{"formula": "rhombohedral niobium ditelluride", "sg": "R3m, no. 160", "xc": "r2SCAN+rVV10", "unscreened Drude plasma frequency ħω_p [eV]": 1.67, "minimum Drude plasma frequency over polarization directions [eV]": 1.01, "energy of the lowest plasmon mode [eV]": 6.97, "interband threshold energy E_ib [eV]": 0.59, "α_s (opaque sample) [%]": 63, "fraction of daylight transmitted by a 10-nm-thick film [%]": 36}
{"formula": "monoclinic Pd₇Sn₃", "sg": "C2/m, no. 12", "xc": "r²SCAN", "Pd 4d orbital occupancy per atom": 9.4, "Pd 4d-band center vs. E_F (occupied states) [eV]": -3.13, "Sn 5s orbital occupancy per atom": 1.4, "Sn 5s-band center vs. E_F (occupied states) [eV]": -8.17, "Sn 5p orbital occupancy per atom": 2.5, "Sn 5p-band center vs. E_F (occupied states) [eV]": -4.22}
{"formula": "monoclinic CsNpO₆Pu", "sg": "C2/m, no. 12", "xc": "r²SCAN", "hole effective mass at 2° from the a axis [m₀]": 3.8, "effective mass of holes in the b direction [m₀]": 5.0, "m_h* (2° from c*) [m₀]": 12}
{"formula": "LaScAs2", "sg": "R-3m", "xc": "r²SCAN", "R(450 nm) [%]": 37, "R(550 nm) [%]": 38, "R(633 nm) [%]": 37, "R(650 nm) [%]": 37}